Computed values

With r2SCAN+D3(BJ), we obtain for the point defect N_S (site 1 of 4) in 6R-tantalum disulfide (1/16 substitution) a lattice parameter a of 3.333 Å, an average nearest-neighbor distance at the 3-coordinate dopant site of 2.005 Å and a change in cell volume per atom of -0.597 %.

With DFT-r2SCAN, we obtain for the point defect S_As in orthorhombic chromium diarsenide (CrAs2) (Pnn2) (1/24 substitution) a lattice parameter a of 5.368 Å, a cell length b of 6.337 Å, a unit-cell edge length c of 3.129 Å, an average nearest-neighbor distance at the 4-coordinate dopant site of 2.415 Å and a change in cell volume per atom of -0.052 %.